First-principles data

| crystal | theory | remark | exchange frequency per pathway with a surface atom at 25 °C [s⁻¹] | exchange frequency per pathway with a surface atom at 100 °C [s⁻¹] |
|---|---|---|---|---|
| Ti/Al(110) (single adatom) | transition-state theory on RPBE with r²SCAN+rVV10's prefactor | the same calculation in r2SCAN+rVV10 missed its lab check on barriers; the adatom is metastable, as it's lower once it enters or rearranges the surface; the prefactor is assumed, and may be tenfold off | 5.1e+10 | 1.4e+11 |